DFT results

NbS in Fm-3m / DFT (r2SCAN) / E_form -0.61 eV atom⁻¹
TiMoPdSi3 in No. 38 / DFT (PBEsol) / E_form -0.43 eV atom⁻¹